We ran r²SCAN on a neutral Ta vacancy (site 1 of 3) in Ta3MoAs3P in Cm (24-atom cell, from the pure elements) and found that its defect formation enthalpy ΔH_f is 2.41 eV.
We ran DFT-LDA on a neutral As-on-In antisite (next to 4 P) in In4GaP4As in I-4m2 (30-atom cell, from the pure elements) (remark: doubtful: it includes the strain energy of another functional's geometry) and found that its defect formation enthalpy ΔH_f is 1.94 eV.